First-principles data

Task: estimate the PBEsol result for L12 Fe3Ge.
Answer: current-weighted average electron MFP ⟨ℓ⟩ at 300 K 13 nm and conductivity spin polarization (σ_maj − σ_min)/(σ_maj + σ_min) 37 %

Task: estimate the PBEsol result for Al2Fe3Mn [Cmmm, No. 65].
Answer: current-weighted average electron MFP ⟨ℓ⟩ at 300 K 5.3 nm and conductivity spin polarization (σ_maj − σ_min)/(σ_maj + σ_min) 56 %

Task: estimate the PBEsol result for Sn2Mn3 [Pnma, No. 62].
Answer: current-weighted average electron MFP ⟨ℓ⟩ at 300 K 2.9 nm and conductivity spin polarization (σ_maj − σ_min)/(σ_maj + σ_min) 62 %

Task: estimate the PBEsol result for AlCo8 [I4/mmm, No. 139].
Answer: current-weighted average electron MFP ⟨ℓ⟩ at 300 K 36 nm and conductivity spin polarization (σ_maj − σ_min)/(σ_maj + σ_min) 93 %

Q: What does PBEsol give for MnZrP [Pnma, No. 62]?
A: The current-weighted average electron MFP ⟨ℓ⟩ at 300 K is 4.0 nm and the conductivity spin polarization (σ_maj − σ_min)/(σ_maj + σ_min) is -26 %.

Task: estimate the PBEsol result for IrCo8 [I4/mmm, No. 139].
Answer: current-weighted average electron MFP ⟨ℓ⟩ at 300 K 15 nm and conductivity spin polarization (σ_maj − σ_min)/(σ_maj + σ_min) 71 %

Q: What does PBEsol give for CoFe15 [Pm-3m, No. 221]?
A: The current-weighted average electron MFP ⟨ℓ⟩ at 300 K is 9.0 nm and the conductivity spin polarization (σ_maj − σ_min)/(σ_maj + σ_min) is 10 %.

Q: What does PBEsol give for Cr2SrAs2 [I4/mmm, No. 139]?
A: The current-weighted average electron MFP ⟨ℓ⟩ at 300 K is 4.7 nm and the magnitude of the current spin polarization is 0.0 %.